First-principles data

Crystal	Symmetry	Method	net spin moment [Bohr magnetons per atom]
La₂O₂(CN₂) (lanthanum oxycyanamide)	Fmm2	r²SCAN	0.0